| compound | space group | case | functional | remark | result |
|---|---|---|---|---|---|
| orthorhombic Ga2Se3 | Imm2 | electrons | r2SCAN + spin-orbit coupling | - | Seebeck coefficient α for a doping density of 1e+18/cm³ at 300 K -268 μV K⁻¹; Seebeck coefficient α for a doping density of 1e+19/cm³ at 300 K -104 μV K⁻¹; Seebeck coefficient α for a doping density of 1e+20/cm³ at 300 K -62 μV K⁻¹ |
| Sr5Bi2OS | P4/mmm | electrons | r2SCAN + spin-orbit coupling | The undoped crystal's own electrons and holes change the coefficient by 10 μV/K or more up to 10¹⁸ per cm³ at 900 K, and the second set's often at heavier doping and lower temperature too. Those values hang on the gap, and on giving electrons and holes the same relaxation time. r2SCAN usually makes a gap too narrow. HSE06 gives these bands a gap of 0.90 eV | Seebeck coefficient α for a doping density of 1e+18/cm³ at 300 K -348 μV K⁻¹; Seebeck coefficient α for a doping density of 1e+19/cm³ at 300 K -170 μV K⁻¹; Seebeck coefficient α for a doping density of 1e+20/cm³ at 300 K -67 μV K⁻¹; Seebeck coefficient α for a doping density of 1e+21/cm³ at 300 K -37 μV K⁻¹ |
| ordered Ga0.75Al0.25N | Cm | p-type conduction | r2SCAN + spin-orbit coupling | - | Seebeck coefficient α for a doping density of 1e+18/cm³ at 300 K 632 μV K⁻¹; Seebeck coefficient α for a doping density of 1e+19/cm³ at 300 K 435 μV K⁻¹; Seebeck coefficient α for a doping density of 1e+20/cm³ at 300 K 248 μV K⁻¹; Seebeck coefficient α for a doping density of 1e+21/cm³ at 300 K 93 μV K⁻¹ |
| Mg2CdTeSe2 | Cmc21 | holes | HSE06 + spin-orbit coupling | - | Seebeck coefficient α for a doping density of 1e+18/cm³ at 300 K 558 μV K⁻¹; Seebeck coefficient α for a doping density of 1e+19/cm³ at 300 K 364 μV K⁻¹; Seebeck coefficient α for a doping density of 1e+20/cm³ at 300 K 192 μV K⁻¹; Seebeck coefficient α for a doping density of 1e+21/cm³ at 300 K 62 μV K⁻¹ |
| GeNb2O6 | Cc | electrons | r2SCAN + spin-orbit coupling | - | Seebeck coefficient α for a doping density of 1e+18/cm³ at 300 K -711 μV K⁻¹; Seebeck coefficient α for a doping density of 1e+19/cm³ at 300 K -513 μV K⁻¹; Seebeck coefficient α for a doping density of 1e+20/cm³ at 300 K -317 μV K⁻¹; Seebeck coefficient α for a doping density of 1e+21/cm³ at 300 K -130 μV K⁻¹ |
| caesium hexafluoroplatinate(IV) | P-3m1 | conduction electrons | HSE06 + spin-orbit coupling | The electrons are so heavy that they may hop rather than move in bands, which the calculation assumes | Seebeck coefficient α for a doping density of 1e+18/cm³ at 300 K -742 μV K⁻¹; Seebeck coefficient α for a doping density of 1e+19/cm³ at 300 K -544 μV K⁻¹; Seebeck coefficient α for a doping density of 1e+20/cm³ at 300 K -346 μV K⁻¹; Seebeck coefficient α for a doping density of 1e+21/cm³ at 300 K -154 μV K⁻¹ |
| B3 Ca4 Li1 N6 | Im-3m | p-type conduction | r2SCAN + spin-orbit coupling | - | Seebeck coefficient α for a doping density of 1e+18/cm³ at 300 K 564 μV K⁻¹; Seebeck coefficient α for a doping density of 1e+19/cm³ at 300 K 367 μV K⁻¹; Seebeck coefficient α for a doping density of 1e+20/cm³ at 300 K 181 μV K⁻¹; Seebeck coefficient α for a doping density of 1e+21/cm³ at 300 K 54 μV K⁻¹ |
| S2 Se2 Sn3 | C2/m | p-type conduction | r2SCAN + spin-orbit coupling | The undoped crystal's own electrons and holes change the coefficient by 10 μV/K or more up to 10¹⁸ per cm³ at 600 K and up to 10¹⁹ at 900 K, and the second set's often at heavier doping and lower temperature too. Those values, of which some even have their sign reversed, hang on the gap, and on giving electrons and holes the same relaxation time. r2SCAN usually makes a gap too narrow. HSE06 gives these bands a gap of 0.94 eV | Seebeck coefficient α for a doping density of 1e+18/cm³ at 300 K 540 μV K⁻¹; Seebeck coefficient α for a doping density of 1e+19/cm³ at 300 K 342 μV K⁻¹; Seebeck coefficient α for a doping density of 1e+20/cm³ at 300 K 153 μV K⁻¹; Seebeck coefficient α for a doping density of 1e+21/cm³ at 300 K 34 μV K⁻¹ |